DFT results

| crystal | symmetry | functional | result |
|---|---|---|---|
| ZnBe2Se3 | I-4m2 | r2SCAN+rVV10 | computed E$_{g}$ (direct) 2.00 eV |
| hexagonal TaCr$_{2}$AlC$_{2}$ | #194 | DFT-r2SCAN | K$_{0}$ 182 GPa |
| orthorhombic Ca$_{3}$Cu$_{8}$O$_{11}$ | #59 | r2SCAN+U+rVV10 | ρ 5.41 g/cm^3; E$_{compound}$ − E$_{competing}$ phases 58 meV/atom |
| Cu2In2O5 | Pna21 | DFT-r2SCAN | maximum magnetic moment on an individual atom 0.65 μ_B; volume magnetization μ$_{0M}$ 0.00 T; energy by which FM order is favored over the best competing order -2 meV per magnetic atom |
| triclinic AuSb$_{4}$P$_{5}$ | #2 | r2SCAN+rVV10 | volume 24.3 Å3/atom |
| ZrVTe4 | P-1 | r2SCAN+rVV10 | volume 29.3 Å3/atom |
| orthorhombic Nb$_{4}$B | #59 | DFT-r2SCAN | magnetic moment 0.00 μB per atom |
| monoclinic BaCu$_{3}$SbO$_{5}$ | #10 | DFT-r2SCAN | volume 14.9 Å3/atom |
| Fr2CsScF6 | Fm-3m, #225 | DFT-r2SCAN | volume 22.7 Å3/atom |
| tetragonal Sn$_{5}$Te$_{4}$ | #129 | r2SCAN+rVV10 | volume 31.2 Å3/atom |
| monoclinic Ti$_{2}$Ni$_{4}$P$_{3}$ | #6 | r2SCAN+rVV10 | ρ 6.57 g/cm^3; E$_{compound}$ − E$_{competing}$ phases 6 meV/atom; cohesive energy of the solid 5.40 eV/atom; density of states at the Fermi level 0.61 per eV per atom |
| Ti6Mn23 | Fm-3m | DFT-r2SCAN | K$_{0}$ 76 GPa |